Simulation summary

DFT-PBEsol predicts that the Au_Cd defect (site 3 of 4) in Cd4 S1 Se3 (space group R3m, rhombohedral) (with 6.25% gold) (remark: doubtful: the moment doesn't fit the electron count, so bands are partly filled on this k-mesh) has a net spin magnetization integrated over the cell of 0.553 μB and a largest local magnetic moment (spin contribution) of 0.120 μB.
DFT-PBE gives the neutral Va_Ge defect in α-quartz germania (space group P3_121, trigonal) (cell size N_atoms = 27) a net spin magnetization integrated over the cell of 4 μB.
DFT-PBEsol predicts that the S_Br defect in cesium tetrabromopalladate(II) (space group P4/mmm, tetragonal) (sublattice concentration 1/16) has a net spin magnetization integrated over the cell of 1 μB and a largest local magnetic moment (spin contribution) of 0.430 μB.
DFT-PBEsol predicts that the Sc_Hf defect in t-hafnia (with 12.5% scandium) (remark: doubtful: the moment doesn't fit the electron count, so bands are partly filled on this k-mesh) has a net spin magnetization integrated over the cell of 0.838 μB and a largest local magnetic moment (spin contribution) of 0.056 μB.
rSCAN gives the neutral Va_Si defect (site 1 of 2) in Ge3 N8 Si3 (space group C2, monoclinic) (cell size N_atoms = 28) a net spin magnetization integrated over the cell of 4 μB and a largest local magnetic moment (spin contribution) of 0.281 μB.
DFT-PBEsol predicts that the neutral Va_In defect (site 2 of 2) in zinc indium telluride (space group I-4, tetragonal) (cell size N_atoms = 35) has a net spin magnetization integrated over the cell of 1 μB and a largest local magnetic moment (spin contribution) of 0.185 μB.
DFT-r2SCAN predicts that the neutral Va_Zn defect in Mg1 Se2 Zn1 (space group P3m1, trigonal) (cell size N_atoms = 36) has a net spin magnetization integrated over the cell of 2 μB and a largest local magnetic moment (spin contribution) of 0.232 μB.
DFT-PBEsol gives the neutral Va_C defect in cubic diamond (carbon) (cell size N_atoms = 32) a net spin magnetization integrated over the cell of 2 μB and a largest local magnetic moment (spin contribution) of 0.167 μB.
TPSS gives a neutral Al vacancy (next to 4 As) in Al3Ga2P3As2 (space group Cm) (30-atom cell) (remark: doubtful) a net spin magnetization integrated over the cell of 0.250 μB and a largest local magnetic moment (spin contribution) of 0.042 μB.
DFT-PBEsol gives C substituting for N (site 3 of 4) in Y6InAlN8 (space group C2/m) (12.5% C) a net spin magnetization integrated over the cell of 0.928 μB and a largest local magnetic moment (spin contribution) of 0.411 μB.
DFT-r2SCAN predicts that the S_P defect (site 1 of 3) in Al2 As1 P1 (space group Pm, monoclinic) (with 16.7% sulfur) (remark: doubtful) has a net spin magnetization integrated over the cell of 0.404 μB and a largest local magnetic moment (spin contribution) of 0.016 μB.
DFT-PBE gives the Hf_La defect (6-fold site) in La4 O12 Ti3 (space group R-3, rhombohedral) (sublattice concentration 1/8) (remark: doubtful) a net spin magnetization integrated over the cell of 1 μB.
r²SCAN+rVV10 gives the neutral Va_Sb defect in half-Heusler ScNiSb (cell size N_atoms = 48) a net spin magnetization integrated over the cell of 1 μB and a largest local magnetic moment (spin contribution) of 0.053 μB.
DFT-PBEsol predicts that the neutral Va_Sc defect (site 2 of 2) in In1 N3 Sc1 Y1 (space group P3m1, trigonal) (cell size N_atoms = 36) (remark: doubtful: the moment doesn't fit the electron count, so bands are partly filled on this k-mesh) has a net spin magnetization integrated over the cell of 2.091 μB and a largest local magnetic moment (spin contribution) of 0.230 μB.
MS2 predicts that the neutral N_i defect in Al1 Ga1 N2 (space group C222, orthorhombic) (-1.5% biaxial strain in the (110) plane (cubic {100}), 32-atom supercell) has a net spin magnetization integrated over the cell of 1 μB and a largest local magnetic moment (spin contribution) of 0.166 μB.
DFT-PBEsol predicts that the Sb_Te defect (site 4 of 5) in Se1 Te5 Zn6 (space group P3m1, trigonal) (with 6.67% antimony) (remark: doubtful) has a net spin magnetization integrated over the cell of 0.495 μB and a largest local magnetic moment (spin contribution) of 0.064 μB.